Q: What does DFT-r2SCAN give for a zinc divacancy in ZnTe (zinc telluride) (F-43m, cubic) (remark: the host may rearrange around v_Zn–v_Zn(0); v_Zn–v_Zn can rearrange into a lower defect)?
A: The trap level Et − Ev (0/2-) is 0.25 eV.

Task: estimate the DFT-r2SCAN result for the (010) surface of Ho3Pt (Pnma) (ending in Ho over HoPt).
Answer: directionally averaged tensile surface stress 0.2 N/m

Q: What does DFT-r2SCAN give for Ni3Ge4(001) (C2/m, monoclinic) (terminated by NiGe over Ge)?
A: The change in distance of the outermost Ge atoms from the slab midplane on relaxation is -0.12 Å and the change in distance of the outermost Ni atoms from the slab midplane on relaxation is -0.16 Å.

Q: What does r²SCAN+rVV10 give for Tl2PdSe2(100) (Pbam, orthorhombic) (terminated by Tl over Se and Pd)?
A: The workfunction is 3.40 eV.

Task: estimate the r²SCAN with HSE06 band edges result for Ba vacancy in RbBaScSi3O9 (P21/c) (remark: further charges may be stable).
Answer: trap level Et − Ev (-/2-) 2.04 eV and trap depth Ec − Et (-/2-) 4.46 eV

Task: estimate the DFT-HSE06 result for Ge on In's site next to interstitial H in bixbyite In2O3 (Ia-3).
Answer: pair binding energy (Fermi level at the host's own trapped hole's level, positive means attraction) -0.14 eV, pair binding energy (EF = Ev + Eg/2, positive means attraction) -0.14 eV, pair binding energy (n-type limit, EF = Ec, positive means attraction) -0.14 eV and pair binding energy (neutral defects, positive means attraction) -0.14 eV

Q: What does r²SCAN+rVV10 give for BaLa5Te8(101) (I-4, tetragonal) (terminated by La over Te and Ba)?
A: The workfunction is 2.40 eV.

Q: What does r²SCAN+rVV10 give for orthorhombic silicon disulfide(100) (Ibam, orthorhombic) (terminated by S over Si)?
A: The surface energy σ is 0.13 J/m².